Compound	Symmetry	Case	Method	Density of states N(E) averaged over approximately E$_{F}$ ± 0.4 eV [states/eV per atom]
TiMo$_{2}$NbSe$_{8}$	Pmm2	-	DFT (r2SCAN)	0.545
TiCo$_{2}$Pt	P4/mmm	-	DFT (LDA)	1.076
La2IrNi4Sb3	P-4m2	Sn substituting for Sb (4-fold site), 16.7% Sn	DFT (LDA)	0.917
SrRhGa$_{6}$	P4/mmm	neutral $\mathrm{V_{Rh}}$ defect, 32-atom cell	DFT (r2SCAN)	0.314